Simulation summary

| Crystal | Symmetry | System | Functional | Remark | Surface formation energy [J/m^2] |
|---|---|---|---|---|---|
| HgTlLiTe<sub>2</sub> | C2/m | (110)-oriented surface, 8.6 Å thick layer | PET-OMAD-S (machine-learned potential) | - | 0.29 |
| MoHfO<sub>4</sub> | I4<sub>1</sub>/amd | (110)-oriented surface, 3.5 Å thick layer | PBEsol | - | 1.10 |
| Sn<sub>2</sub>AuPd<sub>8</sub> | C2/m | (100)-oriented surface, 13.3 Å thick layer | PET-OMAD-S (machine-learned potential) | - | 1.38 |
| SnInCu<sub>2</sub>Pd<sub>2</sub> | I4mm | (100)-oriented surface, 5.6 Å thick layer | BEEF-vdW | doubtful: it includes the strain energy of another functional's geometry | 0.93 |